Calculated properties

## β-Si3N4(0001) with mixed OH/NH termination (6.0 and 6.0 groups per nm², respectively), reaction OH* + BuSH → SBu* + H2O (BuSH = butanethiol), 1.50 nm² cell, gas at 10 Pa
transition-state theory on ωB97M-V//r2SCAN+rVV10 results
remark: not checked against measurements; the slab has a lower form
Arrhenius activation energy of desorption of the gaseous product (250 °C): 0.33 eV
log10 of the rate constant of desorption of the gaseous product in s⁻¹ (250 °C): 12.9

## amorphous SiO2 with 4.1 OH per nm², reaction OH* + MeSH → SMe* + H2O (MeSH = methanethiol), 1.45 nm² cell, gas at 10 Pa
transition-state theory on rev-vdW-DF2//r2SCAN+rVV10 results
remark: not checked against measurements; one patch of a glass that a learned potential made; the reference surface relaxed to a lower form; the slab has a lower form
Arrhenius activation energy of desorption of the gaseous product (250 °C): 0.26 eV
log10 of the rate constant of desorption of the gaseous product in s⁻¹ (250 °C): 12.6

## amorphous HfO2 with 6.7 OH/nm², reaction O-H* + HfCpCl3 → O-HfCl3* + CpH (HfCpCl3 = trichloro(cyclopentadienyl)hafnium) at a full inhibitor layer of bis(dimethylamino)dimethylsilane (bound by SiMe2(NMe2)2 + H* → SiC4H12N* + C2H7N; 1.7 per nm²), less one molecule per cell,, 1.19 nm² cell, gas at 10 Pa
transition-state theory on r2SCAN+rVV10 results
remark: not checked against measurements; includes a rearrangement of the surface; one patch of a glass that a learned potential made; other bonds change too; with estimated vibrations
Arrhenius activation energy of desorption of the gaseous product (250 °C): 0.72 eV
log10 of the prefactor of desorption of the gaseous product in s⁻¹ (250 °C): 16.8
log10 of the rate constant of desorption of the gaseous product in s⁻¹ (250 °C): 9.9

## amorphous Al2O3 with 7.2 OH/nm², reaction OH* + Si(nBu)(OH)3 → C4H11O3Si* + H2O (Si(nBu)(OH)3 = butyltrihydroxysilane), 1.11 nm² cell, gas at 10 Pa
transition-state theory on HSE06-D3(BJ)//r2SCAN+rVV10 results
remark: not checked against measurements; one patch of a glass that a learned potential made; the slab has a lower form; with estimated vibrations
Arrhenius activation energy of desorption of the gaseous product (250 °C): 0.88 eV
log10 of the rate constant of desorption of the gaseous product in s⁻¹ (250 °C): 7.7